First-principles data

formula  symmetry  case  functional  average distance between the defect N atom and 3 neighboring Zn atoms [Å]
wurtzite ZnO  P63mc  In on Zn's site next to N on O's site, charge 0, C3v symmetry  PBEsol at r²SCAN's lattice  1.925